First-principles data

Calculations on Hf(MeCp)2(NH3) adsorbed on Hf/N-terminated HfN(100) with rev-vdW-DF2 (remark: some starts fell apart, so it may be short-lived) yield a d(Hf–N) in the adsorbate of 2.44 angstrom.